First-principles data

formula & symmetry & system & method & result \\
\hline
ErAgSn & F-43m & - & SevenNet-0 (machine-learned potential) & compression modulus 73 GPa \\
Si$_{2}$COS & Cc & - & DFT (PBEsol) & smallest first-neighbour distance of oxygen 1.639 angstrom; maximum distance from O to its first-shell neighbors 1.663 angstrom \\
Ni$_{4}$SeTe$_{3}$ & P$\bar{3}$m1 & ordered P$\bar{3}$m1 structure with 50% unlike-atom pairs & MACE-MPA-0 (machine-learned potential) & G$_{H}$ 26.25 GPa; aggregate Young's modulus Y (VRH) 72.37 GPa; maximum zone-centre phonon frequency ω$_{max}$ of the modelled cell 202.7 cm^-1; energy relative to the P$\bar{6}$m2 ordering -0.425 meV per atom \\
LuFe$_{2}$SiC & Cmcm & - & DFT (PBE) & volume per atom 12.7 A^3/atom \\